First-principles data

rhombohedral NiMnI4 (space group No. 166) by DFT-HSE06 => theoretical least direct gap 2.39 eV
monoclinic Cu2Fe4S7 (space group No. 5) by DFT-r2SCAN => theoretical least direct gap 0.79 eV
CaBi2IBr3 (space group P21/m) by DFT-HSE06 => theoretical least direct gap 1.70 eV
hexagonal LiCrO3F (space group No. 186) by DFT-HSE06 => theoretical least direct gap 3.94 eV